Zr₃Li₁₄K₂O₁₄ [Immm] by r2SCAN meta-GGA -> hydrostatic bulk modulus 88.1 GPa
Ni₆Sc₁₂Si [Im3̄] by r2SCAN meta-GGA -> hydrostatic bulk modulus 83.2 GPa
Yb₂GeSe₄ [P2₁/m] by r²SCAN+rVV10 -> hydrostatic bulk modulus 37.5 GPa
Ir₆Ca₄O₁₉ [I23] by r2SCAN meta-GGA -> hydrostatic bulk modulus 89.5 GPa
Pd4Pt2Au [C2/m] by r2SCAN meta-GGA -> hydrostatic bulk modulus 194 GPa
Ti₃Sc [P6₃/mmc] by r2SCAN meta-GGA -> hydrostatic bulk modulus 87.9 GPa
Ba₄As₃ [I4̄3d] by r²SCAN+rVV10 -> hydrostatic bulk modulus 34.7 GPa
TaCaO₂N [Pmc2₁] by r2SCAN meta-GGA -> hydrostatic bulk modulus 168 GPa
Zn₂SrBa₂P₄ [C2/m] by r²SCAN+rVV10 -> hydrostatic bulk modulus 55.5 GPa
Ga₃AgSc₂ [Pmm2] by r2SCAN meta-GGA -> hydrostatic bulk modulus 89.2 GPa
northupite (Na₃MgC₂O₆Cl) by r2SCAN meta-GGA -> hydrostatic bulk modulus 54.2 GPa
Sc₃PN [Cmcm] by r2SCAN meta-GGA -> hydrostatic bulk modulus 123 GPa
Sc₄Ca₂Sb₃O₂ [I4/mmm] by r2SCAN meta-GGA -> hydrostatic bulk modulus 73.6 GPa
Rb5AgO2S [P4/mmm] by r²SCAN+rVV10 -> hydrostatic bulk modulus 25.6 GPa
HgS [P6₃/m] by r²SCAN+rVV10 -> hydrostatic bulk modulus 39.9 GPa [experimental value: HgS (phase not stated): bulk modulus = 68.6 GPa]
AgNi₈Sc₃ [R3m] by r2SCAN meta-GGA -> hydrostatic bulk modulus 157 GPa